Within r2SCAN+rVV10, Ag2AlBS4 (space group I-4) is found to have a formation enthalpy of -0.61 eV atom⁻¹. Pd12Cu6Ga (space group R-3) was studied in r2SCAN, where its formation enthalpy equals -0.16 eV atom⁻¹.